Calculated properties

| Crystal | Symmetry | System | Theory | Result |
|---|---|---|---|---|
| ordered PdSn0.5Ge0.5 (011) | P2_1/m | - | RPBE | RPBE ΔE_ads(*C) 4.10 eV; CH3 adsorption energy using the revised PBE functional of Hammer, Hansen and Nørskov 0.50 eV; C adsorption energy minus CH3 adsorption energy (RPBE) 3.60 eV |
| bismuth platinum selenide BiPtSe | P2_13 | (100)-oriented surface | RPBE | RPBE ΔE_ads(*C) 4.12 eV; CH3 adsorption energy using the revised PBE functional of Hammer, Hansen and Nørskov 0.84 eV; C adsorption energy minus CH3 adsorption energy (RPBE) 3.27 eV |
| MgNi2Sn intermetallic | Fm-3m | (110)-oriented surface | RPBE | RPBE ΔE_ads(*C) 2.34 eV; RPBE ΔE_ads(*O) -0.31 eV; RPBE adsorption energy difference E_ads(C) − E_ads(O) 2.66 eV |
| NiPt2Sn6 | I4/mmm | (103) surface | RPBE | RPBE ΔE_ads(*C) 3.95 eV; CH3 adsorption energy using the revised PBE functional of Hammer, Hansen and Nørskov 0.84 eV; C adsorption energy minus CH3 adsorption energy (RPBE) 3.11 eV |
| Fe2Ga5Al | C2/m | - | RPBE | RPBE ΔE_ads(*C) 1.74 eV |
| Co2NiIr | Cmcm | (001) surface | RPBE | RPBE ΔE_ads(*C) 1.90 eV |
| manganese cobalt arsenide MnCoAs | Pnma | (210)-oriented surface, slab: large | RPBE | RPBE ΔE_ads(*C) 2.09 eV; RPBE ΔE_ads(*O) -0.17 eV; RPBE adsorption energy difference E_ads(C) − E_ads(O) 2.25 eV |
| rhodium gallium arsenide Rh2GaAs | P2_1 | (10-1)-oriented surface | RPBE | RPBE ΔE_ads(*C) 2.69 eV |
| SrIrSn2 intermetallic | Cmcm | (010)-oriented surface, slab: large | RPBE | RPBE ΔE_ads(*C) 3.66 eV; CH3 adsorption energy using the revised PBE functional of Hammer, Hansen and Nørskov 0.79 eV; C adsorption energy minus CH3 adsorption energy (RPBE) 2.87 eV |
| LiThCu4 intermetallic | F-43m | slab: large | RPBE | RPBE ΔE_ads(*C) 1.75 eV |
| strontium titanium nitride SrTiN2 | P4/nmm | (001)-oriented surface | RPBE | RPBE ΔE_ads(*C) 3.11 eV |
| CaIrSn2 | Cmcm | (010) surface, slab: large | RPBE | RPBE ΔE_ads(*C) 3.75 eV; CH3 adsorption energy using the revised PBE functional of Hammer, Hansen and Nørskov 0.98 eV; C adsorption energy minus CH3 adsorption energy (RPBE) 2.77 eV |